Computed values

Formula & Space group & Case & Method & Remark & Step line energy normalised by that of a step running along [-12-10] & Formation energy per unit step length extrapolated to the non-interacting step limit from terrace widths between 4.0 and 14.8 Å [meV/Å] \\
\hline
hexagonal ruthenium metal (Ru) & No. 194 & ledge along [0001] on the (10-10)-oriented surface, unreconstructed, one layer high & LDA on rescaled PBEsol geometries & the same calculation in r2SCAN+rVV10 missed its lab check & 2.62 & 268.0 \\